amorphous ternary oxide containing gallium and zinc in a mole ratio of 1 to 5, Zn atom (neighbours O at 1.88, 1.95, 1.97 and 2.08 Å; nearest metal Zn at 2.70 Å; 4.21 Å from the defect) at interstitial H (charge 0; as H on metal; nearest metals Zn at 1.8 Å, Zn at 1.8 Å, Zn at 2.6 Å, Zn at 2.7 Å and Zn at 3.1 Å)
functional: LAK on r²SCAN geometries
remark: a learned potential made the glass; the structure isn't a minimum in HSE06; this form is never the stable one in HSE06
net s spin on the atom (in its PAW sphere): -0.002 electrons
net p spin on the atom (in its PAW sphere): 0.000 electrons
net d spin on the atom (in its PAW sphere): 0.009 electrons

zinc blende GeSi, F interstitial defect, chemical potentials referenced to the elemental phases
functional: r²SCAN with HSE06 band edges
remark: a lower state may be missing; not checked against measurements
formation energy with Fermi level in mid gap: -1.99 eV
most stable charge with Fermi level in mid gap: -1 e

monolayer MoS2, with one top S in 16 missing, etch step NF3(g) → F (on 2 Mo) + NF2 (near the surface, with no covalent bond to it) (NF3 breaking its N-F bond), 1.40 nm² cell
functional: r²SCAN+rVV10
zero-point correction to the activation barrier (from the adsorbed state): -0.04 eV
zero-point correction to the transition-state energy (relative to the separated reactants): -0.03 eV
zero-point correction to the adsorption energy before reaction: 0.01 eV

gas-phase ion-pair formation e⁻ + c-C5F8 → C5F7⁺ (SMILES F[C]1C(F)=C(F)C(F)(F)C1(F)F) + F⁻ + e⁻, parent molecule: octafluorocyclopentene
functional: B2GP-PLYP-D3(BJ)//ωB97X-D3(BJ)
remark: not checked against measurements
thermochemical threshold energy at 0 K: 9.69 eV

elementary step Al(CH₃)₂F* + * → Al(CH₃)₂* + F* on Rh(111)
functional: rev-vdW-DF2
Al-F distance in the transition state (breaking bond): 2.81 Å
magnitude of the transition state's imaginary frequency (rigid slab): 88 cm-1
net Bader charge on the adsorbate in the transition state: 0.45 e
zero-point correction to the forward barrier: -0.03 eV

c-BN, W-for-B substitution, q = +1, spin state 2S = 2
functional: PBEsol (partly with r²SCAN force constants) + T-matrix
remark: not checked against measurements; the defect's scattering is probably a little low; a weak resonance can come from the cell's size; leaves out scattering by the defect's spin or reorientation; from a small supercell, whose images affect the defect strongly
resonant phonon-scattering frequency: 3.2 THz

gaseous Al(iBu)2, name: diisobutylaluminium
functional: binary-encounter-Bethe (BEB) theory on Hartree-Fock orbitals with an ωB97M-V threshold
remark: not checked against measurements
total electron-impact ionization cross section at 50 eV: 23.9 Å²
total electron-impact ionization cross section at 70 eV: 25.0 Å²
total electron-impact ionization cross section at 100 eV: 24.0 Å²
total electron-impact ionization cross section at 200 eV: 18.7 Å²
total electron-impact ionization cross section at 500 eV: 10.8 Å²
total electron-impact ionization cross section at 1000 eV: 6.49 Å²

gas-phase dissociative electron attachment e⁻ + GeHMe2Cl → GeMe2Cl⁻ + H
functional: B2GP-PLYP-D3(BJ)//ωB97X-D3(BJ)
remark: not checked against measurements
thermochemical threshold energy at 0 K: 1.49 eV

gas-phase dissociative electron attachment e⁻ + HfH(NMe2)2 → HfH(NMe2) + NMe2⁻
functional: B2GP-PLYP-D3(BJ)//ωB97X-D3(BJ)
remark: not checked against measurements; the spin-orbit correction may lower a closed shell slightly too much
thermochemical threshold energy at 0 K: 3.62 eV

non-crystalline In–Ga–Zn oxide with [In]:[Ga]:[Zn] = 2:2:1, metal with a share of the trapped electrons at interstitial H (charge -1; with two electrons trapped on metals)
functional: HSE06 ΔSCF on r²SCAN geometries
remark: not checked against measurements; a learned potential made the glass; without the cell's charged background, about 0.2 eV higher per unit of positive charge; some sites may ionize in a larger cell; some sites aren't minima in HSE06; some sites include a lasting rearrangement of the glass; most sites are probably less stable than at charge +1
core-level In 3d binding-energy shift (relative to its element's mean in the defect-free film, mean over the 10 sites where it's bonded to 3 O): -0.31 eV
core-level In 3d binding-energy shift (relative to its element's mean in the defect-free film, mean over the 18 sites where it's bonded to 4 O): -0.45 eV
core-level In 3d binding-energy shift (relative to its element's mean in the defect-free film, mean over the 11 sites where it's bonded to 5 O): -0.55 eV
core-level Zn 2p binding-energy shift (relative to its element's mean in the defect-free film, mean over 6 sites where that is Zn): -0.27 eV
core-level Zn 2p binding-energy shift (relative to its element's mean in the defect-free film, lowest of 6 sites where that is Zn): -0.32 eV
core-level Zn 2p binding-energy shift (relative to its element's mean in the defect-free film, highest of 6 sites where that is Zn): -0.14 eV

m-ZrO₂, Pb-for-Zr substitution, lowest-energy configuration for each charge state
functional: HSE06
remark: not checked against measurements
transition level above the valence band top at a hydrostatic volume change of -1.5% (0/-2): 3.219 eV
transition level above the valence band top at a hydrostatic volume change of +1.5% (0/-2): 2.997 eV
transition level above the valence band top at +2% biaxial strain in the (001) plane (0/-2): 2.831 eV
transition level above the valence band top at -1% strain under uniaxial stress along [100] (0/-2): 3.174 eV
transition level above the valence band top at +1% strain under uniaxial stress along [100] (0/-2): 3.034 eV

gas-phase reaction SiMe3(NHSiMe3) + HF → SiMe3F + SiMe3(NH2)
functional: transition-state theory on ωB97M(2)//PBE0-D3(BJ)
remark: not checked against measurements; the barrier from the reactants' complex may be much higher
log10 of the rate per molecule in s⁻¹ under 100 Pa of the co-reactant (200 °C): -3.3
log10 of the rate per molecule in s⁻¹ under 100 Pa of the co-reactant (300 °C): -2.4
log10 of the rate per molecule in s⁻¹ under 100 Pa of the co-reactant (400 °C): -1.7

wurtzite InN, P-for-In substitution, +2 charge state, 1 × 10²⁰ defects per cm³, excluding scattering by free carriers, isotropic average
functional: r²SCAN + T-matrix and Boltzmann transport
remark: this method missed its lab check on dopants that give free carriers; the defect's scattering is probably a little low
lattice thermal conductivity at 300 K (free paths limited by boundaries to 20 nm): 8.71 W/(m K)
lattice thermal conductivity at 300 K (free paths limited by boundaries to 100 nm): 17.8 W/(m K)
lattice thermal conductivity at 300 K (free paths limited by boundaries to 1000 nm): 33.7 W/(m K)

dipolar dissociation (DD) channel e⁻ + XeF₃ → F⁻ + [XeF₂]⁺ + e⁻ (gas phase)
functional: PBE0-D3(BJ)//ωB97X-D3(BJ)
remark: not checked against measurements
thermochemical threshold energy at 0 K: 9.26 eV

H₂SO₄-facilitated water attack on cluster-modeled SiO₂ (Si(OSiH₃)F₂-OSiH₃) with Si-O bond rupture in an aqueous medium, reactants plus 3 explicit H2O, preformed etchant complex conc. 1 M, associative mechanism
functional: r²SCAN-D4/SMD//B3LYP-D4
remark: this method missed its lab check
Gibbs energy of the product complex relative to the separated reactants (25 °C): 42.6 kJ/mol

isolated slab with 6 metal-atom layers built from bulk P42/nmc HfO₂ in the (101) orientation, indexed on a 3.6 × 3.6 × 5.2 Å cell, bare, doped with 1 N for O and 1 F for O per 45 Å² cell, dopants in the outermost cation layer
functional: r²SCAN+rVV10
remark: not checked against measurements; the doped film is only metastable; the k-mesh can miss a band edge
ionisation energy (face near the dopants): 6.85 eV
ionisation energy (far face): 7.16 eV
electron affinity (face near the dopants): 2.15 eV
electron affinity (far face): 2.46 eV
calculated band gap (counting any surface states): 4.7 eV

a-In-Ga-Zn-O (In:Ga:Zn = 1:2:1) containing an F_i defect, Fermi level at the conduction band edge, relative to ½F₂
functional: HSE06
remark: a learned potential made the glass; not checked against measurements
standard deviation over sites of the formation energy (charge -1): 0.21 eV

bare (0001) β-Si₃N₄, N atom (bonded to H and 2 C, and to Si of the surface; donating an H bond to N) of intact adsorbed HNMe2, adsorbed at an areal density of 0.67/nm²
functional: HSE06 ΔSCF on r²SCAN+rVV10 geometries
remark: its lab check passed, but had no case like this; the surface is metastable, as it has a lower form
core-level N 1s binding energy (from the vacuum level of the adsorbate-free surface, calibrated to one measured line): 406.32 eV
core-level N 1s binding-energy shift (relative to the substrate's own line): 3.66 eV

non-crystalline In–Ga–Zn oxide with [In]:[Ga]:[Zn] = 2:1:1, O atom (bonded to 1 In and 3 Zn; 3.90 Å from the defect) at an O vacancy (charge +2; the missing O was bonded to 1 In, 1 Ga and 2 Zn; nearest metals Zn at 1.9 Å, Ga at 2.0 Å, In at 2.0 Å, Zn at 2.7 Å and Zn at 3.7 Å)
functional: HSE06 on r²SCAN geometries
remark: such values missed their lab check; a learned potential made the glass; includes a lasting rearrangement of the glass
quadrupole coupling C_Q of ¹⁷O: -2.08 MHz

WC (space group P-6m2), randomly placed Si atoms on W sites, 11.8 per 100 lattice sites, or 24% of the W sites
functional: PBEsol
remark: some light atoms bonded to each other
root-mean-square displacement of the atoms from their lattice sites: 0.20 Å
largest principal strain against the perfect crystal at equal volume (in any cell, uncertain by up to 2 points): 2.7 %

BH adsorbed on the Ru (0001) facet
functional: r²SCAN+rVV10//rev-vdW-DF2
remark: the same calculation in rev-vdW-DF2 missed its lab check
formation energy (against BH3(g) and H2(g)): -1.84 eV

GaAs (space group F4̄3m, cubic), Si_As at the As core of the Frank partial bounding an intrinsic stacking fault, b = 1/3⟨111⟩, ξ = ⟨110⟩, SF plane (111), best core geometry from the search, supercell length 16.0 Å per defect along the line
functional: HSE06 on r²SCAN geometries
remark: not checked against measurements; includes the potential of a charged line, which depends on the cell
transition level above the bulk valence band (+1/0, at the core): 0.45 eV
transition level above the bulk valence band (0/-1, at the core): 0.48 eV

dissociative ionization of gaseous CF₃CHFCHF₂ to CF₃CHF⁺ + CHF₂ + 2e⁻ by electron impact, parent molecule: 1,1,1,2,3,3-hexafluoropropane
functional: r²SCAN-D4//ωB97X-D3(BJ)
thermochemical threshold energy at 0 K: 13.26 eV

Si(001)-(2×1) surface terminated with hydrogen except at the reaction site, band of the Si-Si stretch of SiH3 bonded to Si (mixed with the motion of the slab's own bonds; one mode per cell) at the reacting site after the step Si2H6(g) → Si2H5* + H* (at the two atoms of one dimer (bare Si and bare Si)), 2.4 nm² supercell
functional: rev-vdW-DF2
remark: the product may have lower forms
harmonic wavenumber: 400 cm-1